Calculated properties

Cu₂ZnSiTe₃S (Cm), Mg_{Cu} / r²SCAN with HSE06 band edges / E(1+/0) - E_VBM: 1.08 eV / E_CBM - E(1+/0): 0.02 eV
InSbO4 (P21/c), Sn on In's site, in the growth that favours it most / r²SCAN with HSE06 band edges / charge-state +1 formation energy (E_F at the VB maximum): -2.70 eV / charge-state 0 formation energy (E_F at the VB maximum): 0.02 eV
Bi₆HfO₈(PO₄)₂ (C2), N_{O}, 2b (0 0.76 0.5), allowed μ_i giving the lowest defect E_form / r²SCAN with HSE06 band edges (remark: further charges may be stable) / formation energy with the Fermi level at midgap: 2.71 eV
(001) Ca₃SnS₄ surface (P4/mmm), outermost layer SnS, subsurface CaS, from the bulk band edges / DFT-r2SCAN / valence band maximum below the vacuum level: 4.3 eV
Ba5V5O14 (P-3m1), (10-10) surface, ending in Ba2VO2 over O, from the bulk band edges / DFT-r2SCAN / valence band maximum below the vacuum level: 2.1 eV
MgZn₂Te₃ (Cc), Zn_{Te}, position 4a, x/a = 0.37, y/b = 0.24, z/c = 0.63 / r²SCAN+rVV10 with HSE06 band edges / ZPL energy for hole capture by the -1 charge state: 1.62 eV / reorganisation energy λ for hole capture by a centre of charge -1: 0.33 eV / average phonon energy for hole capture in charge state -1: 18 meV / lower limit on the Huang–Rhys factor for hole capture by a center of charge -1: 18.6 / classical nonradiative hole-trapping barrier (defect charge -1 before capture): 1.27 eV / emission peak energy for radiative hole capture in charge state -1: 1.29 eV
(100) NH₄AgMoS₄ surface (I4̄), outermost layer S, subsurface S and H, from the bulk band edges / r²SCAN+rVV10 / valence band maximum below the vacuum level: 6.1 eV
La7GdO12 (I212121), (111) surface, ending in O over 2 O and, on the other side, ending in 3 O over 3 O and 3 O / DFT-r2SCAN / average surface energy: 0.77 J/m^2 / position of filled surface states above the valence band edge: 0.49 eV / empty surface state depth below E_C: 0.32 eV / azimuthally averaged mean surface stress (tensile > 0): 0.5 N/m
RbBaScSi₃O₉ (P2₁/c), Sr_{Rb}, under the most favorable growth conditions for the defect / r²SCAN with HSE06 band edges (remark: further charges may be stable) / formation energy with the Fermi level at midgap: -0.19 eV
Cu₂ZnSiSe₂S₂ (C2), Al_{Zn} / DD-RSH-CAM (remark: further charges may be stable) / E(1+/1-) - E_VBM: 2.54 eV / E_CBM - E(1+/1-): 0.08 eV
(111̄) Ba₂NdBiO₆ surface (C2/m), outermost layer O, subsurface NdBiO₂, from the bulk band edges / DFT-HSE06 (remark: 4f levels left out) / electron affinity (EA): 2.4 eV
Ta2VCr3 (R-3m), Cr migration by the interstitial mechanism, path: the easiest / r²SCAN on a learned potential's paths / diffusion energy barrier: 0.45 eV